TiCuSrSe3 (#63) | r2SCAN | minimum Cu–Se interatomic distance: 2.40 Å | minimum Ti–Se interatomic distance: 2.68 Å | minimum Sr–Se interatomic distance: 3.12 Å
Al2Rh4TiSc (#123) | r2SCAN | minimum Rh–Al interatomic distance: 2.62 Å | minimum Ti–Rh interatomic distance: 2.62 Å | minimum Sc–Rh interatomic distance: 2.68 Å
AlRu3Si2 (#123) | r2SCAN | minimum Ru–Si interatomic distance: 2.47 Å | minimum Ru–Al interatomic distance: 2.59 Å
calcium diantimonide (CaSb2) (#63) | r2SCAN+rVV10 | smallest antimony–antimony separation d_min: 2.94 Å | minimum Ca–Sb interatomic distance: 3.24 Å
Ti2V4C3S3 (C2/c) | r2SCAN | minimum V–C interatomic distance: 2.07 Å | minimum Ti–C interatomic distance: 2.12 Å | minimum Ti–S interatomic distance: 2.47 Å
PbRb2F4 (#55) | r2SCAN | minimum Pb–F interatomic distance: 2.41 Å | minimum Rb–F interatomic distance: 2.79 Å
IrCuSr2O6 (#87) | r2SCAN+U | minimum Ir–O interatomic distance: 1.93 Å | minimum Cu–O interatomic distance: 1.96 Å | minimum Sr–O interatomic distance: 2.60 Å
AlZn2Zr2 (#127) | r2SCAN | smallest zinc–zinc separation d_min: 2.45 Å | minimum Zn–Al interatomic distance: 2.59 Å | minimum Zr–Zn interatomic distance: 2.79 Å
ordered CsHg0.5Cd0.5Br3 (#14) | r2SCAN+rVV10 | minimum Hg–Br interatomic distance: 2.69 Å | minimum Cd–Br interatomic distance: 2.71 Å | minimum Cs–Br interatomic distance: 3.71 Å
UHg3Te2Br6 (#12) | r2SCAN+U | minimum Hg–Te interatomic distance: 2.73 Å | minimum U–Br interatomic distance: 2.77 Å
CuAs2Cl (#160) | r2SCAN+rVV10 | minimum Cu–Cl interatomic distance: 2.33 Å | smallest arsenic–arsenic separation d_min: 2.51 Å
SnAgCu (#71) | r2SCAN | smallest copper–copper separation d_min: 2.65 Å | minimum Cu–Ag interatomic distance: 2.71 Å | minimum Cu–Sn interatomic distance: 2.76 Å